First-principles data

According to LC-ωPBE-D3(BJ)/SMD//B3LYP-D4 with no outer waters and a literature proton hydration energy, the aqueous half-reaction [V(OH)(H2O)5]²⁺ + e⁻ ⇌ [V(OH)(H2O)5]⁺ (remark: the same calculation in ωB97M-V/SMD missed its lab check; the method's mean absolute error on like measurements is 0.44 V) has a standard electrode potential relative to the standard hydrogen electrode (SHE) of -0.41 V.
According to LC-ωPBE-D3(BJ)/SMD//B3LYP-D4 with no outer waters and a literature proton hydration energy, the aqueous half-reaction [Cu(C2H7NO)(H2O)4]²⁺ + e⁻ ⇌ [Cu(C2H7NO)(H2O)2]⁺ + 2 H2O (ligand, in any protonation state: ethanolamine) (remark: the same calculation in ωB97M-V/SMD missed its lab check; the method's mean absolute error on like measurements is 0.44 V) has a standard electrode potential relative to the standard hydrogen electrode (SHE) of 0.55 V.